DFT results

1. orthorhombic SrPtCuAl5 in Imm2, orthorhombic: r²SCAN D(EF) 0.26 per eV per atom
2. tetragonal SrCa2Au2 in P4/mbm, tetragonal: r²SCAN D(EF) 0.79 per eV per atom
3. CaLaPd5As2 in P4/mmm: r²SCAN D(EF) 0.22 per eV per atom
4. hexagonal SrPtGe in P-6m2, hexagonal: r²SCAN D(EF) 0.72 per eV per atom
5. hexagonal Y3Fe7B2 in P63/mmc, hexagonal: r²SCAN D(EF) 0.42 per eV per atom
6. EuFe4P12 in Im-3: r²SCAN D(EF) 0.22 per eV per atom
7. Ba3In2Ga2Ge4 in P-3m1: r²SCAN D(EF) 0.31 per eV per atom
8. tetragonal ordered Mg1.5Zn0.5Cu in P4/mmm, tetragonal: r²SCAN D(EF) 0.28 per eV per atom
9. tetragonal Nb6RhPd in I4/mmm, tetragonal: r²SCAN D(EF) 1.04 per eV per atom
10. monoclinic Ca2Au2In3 in C2/m, monoclinic: r²SCAN D(EF) 0.49 per eV per atom
11. LaIn in Pmma: r²SCAN D(EF) 0.36 per eV per atom
12. Ca2InGa in P4/mmm: r²SCAN D(EF) 0.41 per eV per atom
13. orthorhombic NbW2 in Fmmm, orthorhombic: r²SCAN D(EF) 0.43 per eV per atom
14. TiIrPdAl in I-4m2: r²SCAN D(EF) 0.29 per eV per atom
15. orthorhombic Hf6MnRu5 in Immm, orthorhombic: r²SCAN D(EF) 0.20 per eV per atom
16. Ba6MgAl2 in Immm: r²SCAN D(EF) 0.72 per eV per atom